With DFT (PBE), we obtain for the Li2ScAg2 (1 1 0) surface (C2/m) (10.4 Å thick film) (remark: doubtful: it includes the strain energy of another functional's geometry) an E_surf of 0.89 J/m^2.
Calculations on GaAl3N3P (P3m1) with DFT (PBE) yield a cell length a of 3.311 Å and a cell length c of 11.00 Å.
Calculations on a freestanding sheet of CeTe3 (Cmcm) (thickness 1 layer) with rev-vdW-DF2 yield a workfunction of 4.96 eV.
Calculations on the BaPd2SbBi (0 1 0) surface (Pmm2) (7.3 Å thick film) with r2SCAN meta-GGA yield a workfunction of 3.73 eV.
Calculations on the (001) surface of FeAsS (P21/c) (5.2 Å film) with PW91 (remark: doubtful: it includes the strain energy of another functional's geometry) yield an E_surf of 1.25 J/m^2.
Calculations on germanium-site phosphorus (P_Ge) (site 6 of 6) in SnSi2Ge3 (Cm) (1 out of 18) with MACE-MPA-0 (machine-learned potential) yield a substitution energy E_sub of 0.04 eV.
Calculations on Mg2SnSiN4 (Pc) with DFT (PBEsol) yield an electron effective mass of 0.26 m₀.
Calculations on a neutral S vacancy in Cd4Se3S (P-43m) (32-atom cell) with r2SCAN meta-GGA yield a calculated largest gap near EF of 1.361 eV and a calculated energy of the lowest unoccupied state relative to the highest occupied state of 1.361 eV.